| Crystal | Space group | Method | Result |
|---|---|---|---|
| LaBi3Ge3Se3S9 | Cc | r²SCAN | incompressibility 29 GPa |
| Sc17CO6N10 | C2/m | r²SCAN | shear modulus G 156 GPa; modulus of elasticity in tension 373 GPa |
| BeGaNS | R3m | DD-r²SCANH with spin-orbit coupling | calculated energy band gap 3.16 eV |
| KNa2PO4 | Pmn21 | r²SCAN | total (electronic + ionic) dielectric constant 5.8 |
| LiPd2Be13B2 (0001) surface | P-6m2 | r²SCAN | surface energy σ 1.83 J m-2 |
| Sc5Zr2TiN8 | R-3m | r²SCAN | crystal density 5.22 g/cm³; E_hull (compound itself excluded from the hull) 24 meV per atom; cohesive energy of the solid 6.76 eV per atom; DOS at the Fermi level 0.21 per eV per atom |
| U2Re2C3 (31-1) surface | C2/m | r²SCAN | surface energy σ 1.65 J m-2 |
| Ca2AgNi2V2O8(AsO4) | P2_1/c | r²SCAN+U | crystal density 4.49 g/cm³; E_hull (compound itself excluded from the hull) 24 meV per atom |